Simulation summary

Cu substituting for Co at the Σ5 (310)[001] symmetric tilt grain boundary in fluorite CoSi2, substituting on the most open Co site, one solute atom per 0.89 nm²; DFT-r2SCAN (remark: not checked against measurements); segregation energy from a substitutional site in bulk CoSi2 (negative if bound): -0.32 eV